Simulation summary

Al₄PtCo₂ (space group R3m), R3m order with 75% unlike pairs
functional: PET-OMat-S (machine-learned potential)
atomic volume: 13.9 Å3/atom

CaCu2O2 (space group I41/amd)
functional: r²SCAN
remark: doubtful
electron effective mass m*: 0.26 m_e

Ga₅CoY (space group P4/mmm), +2.25% biaxial strain in the (001) plane
functional: MACE-MPA-0 (machine-learned potential)
atomic volume: 18.0 Å3/atom

SnHgCuAgTe₄ (space group I4̄), +3% uniaxial strain along [100]
functional: PBEsol0
remark: doubtful: the run may have ended in a false, metastable or unconverged electronic or spin state
theoretical Eg: 0.25 eV

Gd₂B₃C₂ (space group Cmmm)
functional: HSE
total magnetic moment per atom: 2.06 Bohr magnetons per atom

Ti3Pd5 (space group P4/mmm)
functional: HSE
atomic volume: 15.3 Å3/atom

CdSiH₆ (space group R3̄)
functional: PET-MAD-S 1.6 (machine-learned potential)
remark: without LO-TO splitting
highest phonon wavenumber at q = 0 (without LO–TO splitting): 2076 cm^-1

inverse perovskite InTi₃N, -1.2% biaxial strain in the (111) plane
functional: GGA-PBEsol
ΔE vs. the undeformed cell: 2.441 meV per atom
average in-plane normal stress (+ tensile, − compressive): -2.575 GPa